| Compound | Space group | System | Theory | Surface energy γ [J m-2] |
|---|---|---|---|---|
| RuHf2Si2 (010) | No. 12 | d_slab = 4.0 Å | PET-OMAD-S (machine-learned potential) | 2.39 |